GGA-PBEsol predicts that monoclinic BaSrCaS₃ (C2/m) has a bulk modulus B_0 of 52 GPa.

r²SCAN gives orthorhombic ordered Rb₀.₅K₀.₅BrF (Cmcm) a total (electronic + ionic) dielectric constant of 8.